First-principles data

Q: What does harmonic transition-state theory on rev-vdW-DF2 give for the dissociation of adsorbed CH$_{3}$CHOH into adsorbed CH$_{2}$CHOH and H on Mo(110) (remark: this method missed its lab check on barriers)?
A: The log10 k$_{fwd}$ (s⁻¹) at 200 °C is 10.2, the log10 k$_{fwd}$ (s⁻¹) at 300 °C is 10.7, the log10 k$_{fwd}$ (s⁻¹) at 400 °C is 11.0 and the log10(k$_{rev}$/s⁻¹) at 300 °C, per site at unit coverages is 5.0.

Q: What does harmonic transition-state theory on r2SCAN+rVV10//rev-vdW-DF2 give for the reaction CH3CH* → CH3* + CH* on Ru(0001) (remark: the same calculation in rev-vdW-DF2 missed its lab check on barriers)?
A: The log10 k$_{fwd}$ (s⁻¹) at 200 °C is 3.2, the log10 k$_{fwd}$ (s⁻¹) at 300 °C is 4.9, the log10 k$_{fwd}$ (s⁻¹) at 400 °C is 6.1 and the log10(k$_{rev}$/s⁻¹) at 300 °C, per site at unit coverages is -0.9.

Q: What does harmonic transition-state theory on RPBE//rev-vdW-DF2 give for bond scission in SiFI₂* yielding SiI₂* + F* on hexagonal MoSi₂(10-11) terminated by Si atoms (remark: an adsorbate has partly split)?
A: The log10 k$_{fwd}$ (s⁻¹) at 200 °C is 4.2, the log10 k$_{fwd}$ (s⁻¹) at 300 °C is 5.6 and the log10 k$_{fwd}$ (s⁻¹) at 400 °C is 6.6.

Q: What does harmonic transition-state theory on r2SCAN+rVV10//rev-vdW-DF2 give for CCCC* → 2 C2* on Al/Ni-terminated NiAl(110) (remark: the same calculation in rev-vdW-DF2 missed its lab check on barriers)?
A: The log10 k$_{fwd}$ (s⁻¹) at 200 °C is 5.1, the log10 k$_{fwd}$ (s⁻¹) at 300 °C is 6.4, the log10 k$_{fwd}$ (s⁻¹) at 400 °C is 7.3 and the log10(k$_{rev}$/s⁻¹) at 300 °C, per site at unit coverages is -0.2.

Task: estimate the harmonic transition-state theory on RPBE//rev-vdW-DF2 result for breakdown of SiCl$_{2}$(CH$_{3}$)$_{2}$ already adsorbed on iridium (111) into SiCl$_{2}$CH$_{3}$* and CH$_{3}$* (remark: a lower path, on which other bonds change too, may exist; further bonds break past the saddle; the reactant is unbound in this method, so this means little).
Answer: log10 k$_{fwd}$ (s⁻¹) at 200 °C -4.8, log10 k$_{fwd}$ (s⁻¹) at 300 °C -2.0 and log10 k$_{fwd}$ (s⁻¹) at 400 °C 0.0

Q: What does harmonic transition-state theory on RPBE//rev-vdW-DF2 give for HF* + O* → OH* + F* on Rh(111) (remark: a lower minimum lies just before the saddle)?
A: The log10 k$_{fwd}$ (s⁻¹ per site, unit coverages) at 200 °C is 6.8, the log10 k$_{fwd}$ (s⁻¹ per site, unit coverages) at 300 °C is 7.7 and the log10 k$_{fwd}$ (s⁻¹ per site, unit coverages) at 400 °C is 8.3.

Q: What does harmonic transition-state theory on RPBE//rev-vdW-DF2 give for CHOH(a) → COH(a) + H(a) on the Al-terminated (100) face of RuAl?
A: The log10 k$_{fwd}$ (s⁻¹) at 200 °C is 2.5, the log10 k$_{fwd}$ (s⁻¹) at 300 °C is 4.4, the log10 k$_{fwd}$ (s⁻¹) at 400 °C is 5.7 and the log10(k$_{rev}$/s⁻¹) at 300 °C, per site at unit coverages is 7.7.